First-principles data

Compound & Space group & Functional & Result \\
\hline
trigonal indium(I) sulfide & P31m, No. 157 & r2SCAN+rVV10 & √⟨u_c²⟩ of In at 298 K 0.159 Å; √⟨u_⊥c²⟩ of In at 298 K 0.153 Å; √⟨u_c²⟩ of S at 298 K 0.170 Å; √⟨u_⊥c²⟩ of S at 298 K 0.124 Å \\
BaTh(PO4)2 & C2/c & r²SCAN & root-mean-square displacement of phosphorus atoms along a at 298 K 0.082 Å; rms displacement u$_{rms}$ of P along [010] at T = 298 K 0.079 Å; √⟨u_c²⟩ of P at 298 K 0.082 Å; root-mean-square displacement of oxygen atoms along a at 298 K 0.099 Å; rms displacement u$_{rms}$ of O along [010] at T = 298 K 0.103 Å; √⟨u_c²⟩ of O at 298 K 0.108 Å \\
GaVO3 & Cmcm & r2SCAN+U & root-mean-square displacement of gallium atoms along a at 298 K 0.066 Å; rms displacement u$_{rms}$ of Ga along [010] at T = 298 K 0.056 Å; √⟨u_c²⟩ of Ga at 298 K 0.066 Å; root-mean-square displacement of vanadium atoms along a at 298 K 0.056 Å; rms displacement u$_{rms}$ of V along [010] at T = 298 K 0.058 Å; √⟨u_c²⟩ of V at 298 K 0.055 Å \\
MgInCrO4 & P4122 & r2SCAN+U & √⟨u_c²⟩ of O at 298 K 0.071 Å; √⟨u_⊥c²⟩ of O at 298 K 0.070 Å \\
hexagonal La$_5$Sn$_3$Br & P6$_3$/mcm, No. 193 & r²SCAN & √⟨u_c²⟩ of La at 298 K 0.109 Å; √⟨u_⊥c²⟩ of La at 298 K 0.099 Å; √⟨u_c²⟩ of Sn at 298 K 0.116 Å; √⟨u_⊥c²⟩ of Sn at 298 K 0.092 Å; √⟨u_c²⟩ of Br at 298 K 0.096 Å; √⟨u_⊥c²⟩ of Br at 298 K 0.099 Å \\
monoclinic C$_4$H$_8$Cl$_2$CoO$_2$ & C2/c, No. 15 & r2SCAN+rVV10 & root-mean-square displacement of chlorine atoms along a at 298 K 0.141 Å; rms displacement u$_{rms}$ of Cl along [010] at T = 298 K 0.129 Å; √⟨u_c²⟩ of Cl at 298 K 0.131 Å \\
orthorhombic KBaFeO$_3$ & Cmce, No. 64 & r2SCAN+U & root-mean-square displacement of iron atoms along a at 298 K 0.084 Å; rms displacement u$_{rms}$ of Fe along [010] at T = 298 K 0.089 Å; √⟨u_c²⟩ of Fe at 298 K 0.081 Å; root-mean-square displacement of oxygen atoms along a at 298 K 0.134 Å; rms displacement u$_{rms}$ of O along [010] at T = 298 K 0.127 Å; √⟨u_c²⟩ of O at 298 K 0.110 Å \\
triclinic Lu$_4$Zr$_3$O$_{12}$ & P$\bar{1}$, No. 2 & r²SCAN & root-mean-square displacement of lutetium atoms along a at 298 K 0.065 Å; rms displacement u$_{rms}$ of Lu along [010] at T = 298 K 0.061 Å; √⟨u_c²⟩ of Lu at 298 K 0.063 Å; root-mean-square displacement of zirconium atoms along a at 298 K 0.058 Å; rms displacement u$_{rms}$ of Zr along [010] at T = 298 K 0.059 Å; √⟨u_c²⟩ of Zr at 298 K 0.070 Å \\
orthorhombic PbIn$_2$S$_4$ & Pnma, No. 62 & r²SCAN & root-mean-square displacement of sulfur atoms along a at 298 K 0.103 Å; rms displacement u$_{rms}$ of S along [010] at T = 298 K 0.096 Å; √⟨u_c²⟩ of S at 298 K 0.099 Å \\
hexagonal EuPdP & P6$_3$/mmc, No. 194 & r²SCAN & √⟨u_c²⟩ of Eu at 298 K 0.087 Å; √⟨u_⊥c²⟩ of Eu at 298 K 0.091 Å; √⟨u_c²⟩ of Pd at 298 K 0.097 Å; √⟨u_⊥c²⟩ of Pd at 298 K 0.083 Å; √⟨u_c²⟩ of P at 298 K 0.113 Å; √⟨u_⊥c²⟩ of P at 298 K 0.082 Å \\
monoclinic La$_3$Fe$_2$O$_{10}$ & C2/m, No. 12 & r2SCAN+U & root-mean-square displacement of lanthanum atoms along a at 298 K 0.097 Å; rms displacement u$_{rms}$ of La along [010] at T = 298 K 0.082 Å; √⟨u_c²⟩ of La at 298 K 0.087 Å; root-mean-square displacement of iron atoms along a at 298 K 0.068 Å; rms displacement u$_{rms}$ of Fe along [010] at T = 298 K 0.069 Å; √⟨u_c²⟩ of Fe at 298 K 0.073 Å \\
hexagonal ErAgPb & P$\bar{6}$2m, No. 189 & r²SCAN & √⟨u_c²⟩ of Er at 298 K 0.094 Å; √⟨u_⊥c²⟩ of Er at 298 K 0.105 Å; √⟨u_c²⟩ of Ag at 298 K 0.163 Å; √⟨u_⊥c²⟩ of Ag at 298 K 0.118 Å; √⟨u_c²⟩ of Pb at 298 K 0.096 Å; √⟨u_⊥c²⟩ of Pb at 298 K 0.109 Å \\
monoclinic Ba$_2$GeAs$_2$ & P2$_1$/c, No. 14 & r2SCAN+rVV10 & root-mean-square displacement of barium atoms along a at 298 K 0.110 Å; rms displacement u$_{rms}$ of Ba along [010] at T = 298 K 0.105 Å; √⟨u_c²⟩ of Ba at 298 K 0.105 Å; root-mean-square displacement of germanium atoms along a at 298 K 0.101 Å; rms displacement u$_{rms}$ of Ge along [010] at T = 298 K 0.110 Å; √⟨u_c²⟩ of Ge at 298 K 0.097 Å \\
Ba2ZnSnS5 & Cmc21 & r2SCAN+rVV10 & root-mean-square displacement of tin atoms along a at 298 K 0.096 Å; rms displacement u$_{rms}$ of Sn along [010] at T = 298 K 0.098 Å; √⟨u_c²⟩ of Sn at 298 K 0.106 Å; root-mean-square displacement of sulfur atoms along a at 298 K 0.100 Å; rms displacement u$_{rms}$ of S along [010] at T = 298 K 0.105 Å; √⟨u_c²⟩ of S at 298 K 0.112 Å \\
monoclinic Ca$_2$ScMoO$_6$ & P2$_1$/c, No. 14 & r2SCAN+U & root-mean-square displacement of molybdenum atoms along a at 298 K 0.055 Å; rms displacement u$_{rms}$ of Mo along [010] at T = 298 K 0.055 Å; √⟨u_c²⟩ of Mo at 298 K 0.054 Å; root-mean-square displacement of oxygen atoms along a at 298 K 0.081 Å; rms displacement u$_{rms}$ of O along [010] at T = 298 K 0.082 Å; √⟨u_c²⟩ of O at 298 K 0.083 Å \\
orthorhombic Ba$_3$Ti$_2$O$_7$ & Fmm2, No. 42 & r²SCAN & root-mean-square displacement of oxygen atoms along a at 298 K 0.085 Å; rms displacement u$_{rms}$ of O along [010] at T = 298 K 0.081 Å; √⟨u_c²⟩ of O at 298 K 0.085 Å \\
orthorhombic BaEr$_2$Se$_4$ & Pnma, No. 62 & r2SCAN+rVV10 & root-mean-square displacement of selenium atoms along a at 298 K 0.093 Å; rms displacement u$_{rms}$ of Se along [010] at T = 298 K 0.087 Å; √⟨u_c²⟩ of Se at 298 K 0.094 Å \\
trigonal YCrIrO$_6$ & P$\bar{3}$1c, No. 163 & r2SCAN+U & √⟨u_c²⟩ of Y at 298 K 0.065 Å; √⟨u_⊥c²⟩ of Y at 298 K 0.078 Å; √⟨u_c²⟩ of Cr at 298 K 0.071 Å; √⟨u_⊥c²⟩ of Cr at 298 K 0.062 Å; √⟨u_c²⟩ of Ir at 298 K 0.064 Å; √⟨u_⊥c²⟩ of Ir at 298 K 0.055 Å \\
Cu3VSe2S2 & Cmm2 & r²SCAN & root-mean-square displacement of selenium atoms along a at 298 K 0.092 Å; rms displacement u$_{rms}$ of Se along [010] at T = 298 K 0.103 Å; √⟨u_c²⟩ of Se at 298 K 0.098 Å; root-mean-square displacement of sulfur atoms along a at 298 K 0.100 Å; rms displacement u$_{rms}$ of S along [010] at T = 298 K 0.093 Å; √⟨u_c²⟩ of S at 298 K 0.098 Å \\
tetragonal Sr$_2$AlO$_3$F & P4/nmm, No. 129 & r²SCAN & √⟨u_c²⟩ of Sr at 298 K 0.069 Å; √⟨u_⊥c²⟩ of Sr at 298 K 0.072 Å; √⟨u_c²⟩ of Al at 298 K 0.067 Å; √⟨u_⊥c²⟩ of Al at 298 K 0.061 Å; √⟨u_c²⟩ of O at 298 K 0.081 Å; √⟨u_⊥c²⟩ of O at 298 K 0.074 Å \\
BiMnO(AsO4) & P-1 & r2SCAN+U & root-mean-square displacement of bismuth atoms along a at 298 K 0.087 Å; rms displacement u$_{rms}$ of Bi along [010] at T = 298 K 0.095 Å; √⟨u_c²⟩ of Bi at 298 K 0.076 Å; root-mean-square displacement of manganese atoms along a at 298 K 0.085 Å; rms displacement u$_{rms}$ of Mn along [010] at T = 298 K 0.099 Å; √⟨u_c²⟩ of Mn at 298 K 0.100 Å \\
Sr2MnN3 & P-1 & r²SCAN & root-mean-square displacement of strontium atoms along a at 298 K 0.096 Å; rms displacement u$_{rms}$ of Sr along [010] at T = 298 K 0.081 Å; √⟨u_c²⟩ of Sr at 298 K 0.082 Å; root-mean-square displacement of manganese atoms along a at 298 K 0.072 Å; rms displacement u$_{rms}$ of Mn along [010] at T = 298 K 0.066 Å; √⟨u_c²⟩ of Mn at 298 K 0.064 Å \\
LuCu2O4 & I41/a & r²SCAN & √⟨u_c²⟩ of Lu at 298 K 0.059 Å; √⟨u_⊥c²⟩ of Lu at 298 K 0.064 Å; √⟨u_c²⟩ of Cu at 298 K 0.057 Å; √⟨u_⊥c²⟩ of Cu at 298 K 0.067 Å; √⟨u_c²⟩ of O at 298 K 0.065 Å; √⟨u_⊥c²⟩ of O at 298 K 0.076 Å \\
monoclinic Be$_2$Sn$_2$AsP$_3$ & C2, No. 5 & r²SCAN & root-mean-square displacement of beryllium atoms along a at 298 K 0.092 Å; rms displacement u$_{rms}$ of Be along [010] at T = 298 K 0.094 Å; √⟨u_c²⟩ of Be at 298 K 0.094 Å; root-mean-square displacement of tin atoms along a at 298 K 0.083 Å; rms displacement u$_{rms}$ of Sn along [010] at T = 298 K 0.082 Å; √⟨u_c²⟩ of Sn at 298 K 0.082 Å \\